With r²SCAN+rVV10, we obtain for HfO2 in the polar orthorhombic Pca2_1 phase ((011) film at 0% biaxial strain, uniform polarization reversal with oxygen crossing the cation planes, through Pbcm) (remark: this method missed its lab check; real films switch at far lower fields) a forward-switching intrinsic E_c, from the steepest gradient of the energy–polarization path of 17.8 MV/cm and a backward-switching intrinsic E_c, from the steepest gradient of the energy–polarization path of 17.7 MV/cm.
Calculations on the etch step (*O)3SiF + CF2(g) → (*O)2SiF-CF2-*O (CF2 inserting into the Si-O back bond) on amorphous SiO2 with a surface OH concentration of 4.1 × 10¹⁴ cm⁻² (at a site with one Si that starts bonded to F at 1.56, O at 1.61, O at 1.62 and O at 1.63 Å, whose 1.61 Å bond breaks, 1.45 nm² cell) with r²SCAN+rVV10 (remark: one patch of a glass that a learned potential made; one site of one small amorphous model; the surface is metastable, as it has a lower form) yield a change in outward dipole moment per cell from the initial surface to the adsorbed products of -0.04 e Å.
With LAK on r²SCAN geometries, we obtain for an O atom (bonded to 1 In, 1 Ga and 1 Zn; to 2 In, 1 Ga and 1 Zn without the defect; 3.72 Å from the defect) at an O vacancy holding one H (charge +1; as H on metal; the missing O was bonded to 2 In and 1 Ga; nearest metals Ga at 1.8 Å, In at 2.3 Å, In at 2.4 Å, Ga at 3.3 Å and In at 3.4 Å) in low-density amorphous structure of InGaZnO4 at 5.24 grams per cubic centimetre (remark: such values missed their lab check; a learned potential made the glass) a ¹⁷O quadrupole coupling constant (C_Q) of -3.92 MHz.
Calculations on a 6-atom Rh cluster on bare AlN(10-10) (unreacted with the surface) with r²SCAN+rVV10 (remark: this method missed its lab check; a larger cell may hold a lower, longer shape; the flat form isn't level) yield an energy of the heaped or upright form less the flat-lying form of 0.39 eV.
Calculations on gaseous OsS3 (name: osmium trisulfide) with ωB97X-D3(BJ) yield an Os partial atomic charge (Hirshfeld) of 0.17 e and a Hirshfeld charge on each S atom of -0.06 e.
Calculations on Hf(OEt)4 adsorbed on 4H-SiC(0001), with one OH on each top Si atom (coverage 0.56 per nm², intact) with RPBE-D3//r²SCAN+rVV10 (remark: not checked against measurements; an idealized termination; counts from the monomer, though the vapour can be largely dimers; at best metastable, as a reacted form is lower in r2SCAN+rVV10) yield an adsorption energy (negative if bound) of -0.87 eV.
Calculations on Cu self-adatom on fcc Cu(331) (in a larger cell of 180 sites, ideal cut) with PBEsol (remark: the same calculation in r2SCAN missed its lab check) yield a migration energy E_m for motion along [-110] of 0.36 eV and an E_m (⊥ [-110]) of 0.88 eV.
Calculations on the reaction Mo(CH2CHCH2)Cp(CO)2* → MoCp(CO)2* + CH2CHCH2* on Mo(110) precovered with 1.1 (Cp) per nm² (1.75 nm² cell) with r²SCAN+rVV10//rev-vdW-DF2 (remark: the same calculation in rev-vdW-DF2 missed its lab check on clean surfaces' barriers; the saddle has no imaginary mode on a rigid slab) yield a saddle-point energy with respect to the gaseous reactant of -5.58 eV.
With rev-vdW-DF2//r²SCAN+rVV10, we obtain for (diisopropylamino)silane adsorbed on a full inhibitor layer of butanethiol (bound by BuSH → C4H9S* + ½ H2; 5.7 per nm²), less one molecule per cell, on clean Ru(0001) (1.57 nm² cell) (remark: not checked against measurements) a molecular ΔE_ads (negative for binding) of -0.52 eV.
With PBEsol, we obtain for the band of the bend of OH bonded to Ge (one mode per cell) at the reacting site after the step H2O(g) → OH* + H* (at the two atoms of one dimer (bare Ge and bare Ge)) on Si(001)-2×1 with all other surface sites capped by H (2.4 nm² cell) (remark: the product may have lower forms) a band position (harmonic approximation) of 883 cm^-1.
Calculations on the reaction N-H* + Mo(NMe2)4 → N-Mo(NMe2)3* + HNMe2 (Mo(NMe2)4 = tetrakis(dimethylamido)molybdenum) at a full inhibitor layer of acetic acid (bound by AcOH + NH2* → C2H3O2* + NH3; 4.3 per nm²), less one molecule per cell, on amorphous Si3N4 surface with 4.3 NH2 nm⁻² and 4.3 NH nm⁻² (1.16 nm² cell, gas at 10 Pa) with transition-state theory on r²SCAN+rVV10 (remark: not checked against measurements; its edge-sharing tetrahedra may be unusually reactive; one patch of a glass that a learned potential made; the slab has a lower form; with estimated vibrations) yield an Arrhenius activation energy of the reaction from the adsorbed state at 250 °C of 1.58 eV, a log10 of the prefactor of the reaction from the adsorbed state in s⁻¹ at 250 °C of 9.8, a base-10 logarithm of the unimolecular rate constant from the adsorbed state in s⁻¹ at 250 °C of -5.5 and a log10 of the probability of reaction per gas-surface collision at 250 °C of -17.4.
Calculations on delta-AuSn (space group P63/mmc) with PBEsol (remark: not checked against measurements) yield a square of the intraband plasma energy along the a axis of 57.5 eV² and a c-axis Drude plasma energy squared of 47.0 eV².
With PBEsol + Kubo-Greenwood, we obtain for Ir65P35 as a non-crystalline solid (melt-quenched, atoms at rest) (remark: the same calculation in r2SCAN missed its lab check on glasses; a learned potential made the glass) a ρ(T → 0) of 192 micro-ohm cm.
With r2SCAN, we obtain for molybdenum in an interstitial position in B-tantalum pentoxide (remark: the spin is unsure; a lower state may be missing) an unpaired-electron count n_unp at a net charge of +6 of 0.0, an unpaired-electron count n_unp at a net charge of +5 of 1, an unpaired-electron count n_unp at a net charge of +4 of 2, an unpaired-electron count n_unp at a net charge of +3 of 3, an unpaired-electron count n_unp at a net charge of +2 of 2 and an unpaired-electron count n_unp at a net charge of +1 of 1.
Calculations on HF adsorbed on hydroxylated α-Al2O3(0001), with 5.1 terminal OH and 5.1 bridging OH per nm² (coverage 0.73 per nm², reacted: split into F (on Al) and OH2 (with OH from the surface, unbound), 1 F-H bond opened) with RPBE-D3//r²SCAN+rVV10 (remark: not checked against measurements; other products may be lower) yield a reactive adsorption energy from the gas (negative if exothermic) of -1.28 eV.
With RPA@PBEsol//r²SCAN+rVV10, we obtain for SiCl4 adsorbed on bare wurtzite ZnO(10-10) (coverage 0.75 per nm², intact) (remark: not checked against measurements; at best metastable, as a reacted form is lower in r2SCAN+rVV10) an adsorption energy (negative if bound) of -0.46 eV.
With B2GP-PLYP-D3(BJ)//ωB97X-D3(BJ), we obtain for the gas-phase dissociative ionization e⁻ + InMe(NHMe) → In(NHMe) + CH3⁺ + 2 e⁻ (remark: not checked against measurements) a thermochemical threshold at 0 K of 10.49 eV.
With r²SCAN-D4//ωB97X-D3(BJ), we obtain for the gas-phase dissociative electron attachment e⁻ + AlH2(NHMe) → AlH(NHMe)⁻ + H (remark: not checked against measurements) a thermochemical threshold at 0 K of 2.60 eV.
Calculations on the breakup of the free negative ion VCl3(NCO)⁻ into VCl2(NCO) and Cl⁻ fragments with ωB97M-V//ωB97X-D3(BJ) (remark: not checked against measurements; far from the other functionals) yield a dissociation energy (T = 0 K) of 3.60 eV.